{"formula": "amorphous GeO2", "case": "reaction Ge-O + H2 → Ge-H + H-O of one molecule with one Ge-O bond, at one 1.76 Å bond picked as typical, with the attacked Ge bonded to 4 O, and the leaving O to 2 Ge at an angle of 126° to the bond, before the molecule comes", "xc": "r2SCAN+rVV10", "remark": "a learned potential made the glass", "Bader charge of the attacked Ge [e]": 2.48, "Bader charge of the leaving O [e]": -1.26}